Q: What does optB86b-vdW give for the S(C) defect in Hf2CO (space group R-3m, no. 166) (14.3% S doping)?
A: The density of states within about 0.4 eV of the Fermi level is 0.325 states/eV per atom.

Task: estimate the WC result for Ga2HfMoO8 (space group Cm) (remark: doubtful).
Answer: mean electron effective mass 2.20 electron masses

Task: estimate the r²SCAN result for the V(Ni)[0] defect (site 1 of 5) in PdNi7Ge4Si4 (space group Pm, no. 6) (32 atoms/cell).
Answer: mean outward shift of the defect site's first shell of neighbours -0.033 Å and largest shift of a host atom 0.221 Å

Q: What does r²SCAN give for the (010) surface plane of CoNiAl2 (space group Pmc2_1, no. 26) (t_film = 4.9 Å)?
A: The calculated band gap is 0.0 eV.

Task: estimate the GGA-PBE result for the (10-10) surface of W2Mo (space group P-3m1) (15.4 Å film) (remark: doubtful: it includes the strain energy of another functional's geometry).
Answer: surface energy 3.6 J/m²

Q: What does WC give for MoReS4 (space group Pm) (remark: doubtful: it includes the strain energy of another functional's geometry)?
A: The formation energy is -0.7 eV per atom.

Task: estimate the AM05 result for the Au(i)[0] defect in Au (space group Fm-3m, no. 225) (27 atoms/cell) (remark: doubtful: the k-mesh, or the interpolation on it, may be too coarse).
Answer: density of states within about 0.4 eV of the Fermi level 0.287 states/eV per atom

Task: estimate the GGA-PBEsol result for the (11-20) surface of Pb3Cd2S3Te2 (space group R3m) (6.3 Å film).
Answer: calculated band gap 0.3 eV

Task: estimate the DFT-LDA result for the (001) surface plane of B1 LiCl (t_film = 12.7 Å).
Answer: ionization potential 7.2 eV

Q: What does r2SCAN+D3(BJ) give for CaCdCl4 (space group C2/m, no. 12) (remark: doubtful: it includes the strain energy of another functional's geometry)?
A: The formation energy is -2.1 eV per atom.

Task: estimate the PET-OMat-S (machine-learned potential) result for ZnSiPAs (space group Cc).
Answer: formation energy -0.3 eV per atom

Task: estimate the GGA-PBE result for the (11-20) surface of LiNbO3-type LiOsO3 (space group R3c) (5.0 Å film).
Answer: density of states within about 0.2 eV of the Fermi level 0.546 states/eV per atom

Q: What does PBE0 give for Mg4SnGeSi2N8 (space group P1)?
A: The calculated band gap is 4.9 eV.

Q: What does GGA-PBE give for VNbO4 (space group P-421m)?
A: The net magnetic moment is 0.3 μB per atom.

Q: What does GGA-PBEsol give for W substituting for Nb in KNaTaNbO6 (space group F-43m) (1 in 4)?
A: The lattice constant a is 7.920 Å, the mean distance from the doped site to its 6 nearest neighbours is 1.939 Å and the change in volume per atom is -0.562 %.

Q: What does PET-OMat-S (machine-learned potential) give for the (010) surface plane of ZrTiSi4 (space group Amm2, no. 38) (t_film = 3.6 Å)?
A: The surface energy is 1.9 J/m².